Calculated properties

| Compound | Symmetry | Method | Result |
|---|---|---|---|
| Ba2Pt3CuSi4 | P-4m2 | r²SCAN | Fermi-level DOS including spin-orbit effects 0.55 per eV per atom |
| trigonal Sr2IrGa6 | P-3m1 | r²SCAN | Fermi-level DOS including spin-orbit effects 0.31 per eV per atom |
| HfTi3Si4 | Pm | r²SCAN | Fermi-level DOS including spin-orbit effects 0.23 per eV per atom; cohesive energy per atom with spin-orbit coupling (SOC) 5.62 eV per atom |
| trigonal ScZr3Sn2C2 | P3m1 | r²SCAN | Fermi-level DOS including spin-orbit effects 0.36 per eV per atom |
| orthorhombic MnFe5Pt6 | Cmmm | r²SCAN | Fermi-level DOS including spin-orbit effects 0.50 per eV per atom; cohesive energy per atom with spin-orbit coupling (SOC) 5.13 eV per atom |
| rhombohedral Y3Au4 | R-3 | r²SCAN | Fermi-level DOS including spin-orbit effects 0.48 per eV per atom |
| monoclinic Rb3K2US6 | C2/m | r²SCAN+rVV10 | Fermi-level DOS including spin-orbit effects 0.84 per eV per atom |
| orthorhombic Mg8PtIn2 | Immm | r²SCAN | Fermi-level DOS including spin-orbit effects 0.33 per eV per atom |